DFT results

tetragonal GeNbTe in P4/nmm | r2SCAN+rVV10 | energy per unit area required to peel a layer from the bulk 26.3 meV Å⁻² | E_exf per atom 57 meV per atom | density of states D(EF) of the free-standing layer 0.46 per eV per atom | work function of the layer 4.48 eV | layer thickness z_max − z_min from atomic coordinates 6.78 Å
α-Al2O3 in R-3c, Hf on Al's site next to a vacancy of O | r²SCAN | pair binding energy for (Hf_Al-V_O)³⁻ formed from Hf_Al¹⁻ + V_O²⁻ (energy released on pairing) 3.51 eV
Ge₁₋ₓSnₓ (x = 0.889) in Fd3̄m, configurationally random alloy | r²SCAN | enthalpy of formation 0.02 eV per atom
wurtzite GaN in P63mc, Cd on Ga's site, in the growth that favours it most | r2SCAN with HSE06 band edges | E_form (EF at midgap) 3.15 eV
CsCl-type HfRh, (111) face, outermost layer half a layer of Rh, subsurface Hf | r²SCAN | tensile surface stress τ averaged over in-plane directions 2.4 N/m
monoclinic Ac₃Si₂S₈I in C2/c, Ac vacancy, 8f (0.2, 0.38, 0.68) | HSE06 | (1-/3-) charge transition level above the VBM 1.55 eV | (1-/3-) charge transition level below the CBM 2.46 eV
anatase titanium dioxide in I4₁/amd, Y incorporated on the Ti sublattice next to N incorporated on the O sublattice | r²SCAN (remark: N_O–Y_Ti(+4) has rearranged away from the named sites; N_O–Y_Ti(+4) may not be converged; the host may rearrange around N_O–Y_Ti(+4)) | pair binding energy for (N_O-Y_Ti)⁴⁺ formed from N_O⁵⁺ + Y_Ti¹⁻ (energy released on pairing) 0.42 eV
monoclinic C₅H₉Cl₅MoNO₂ in P2₁, (001) face, outermost layer Cl (out of HCl), subsurface H (out of HCl) and C | r2SCAN+rVV10 | specific surface energy 0.12 J/m^2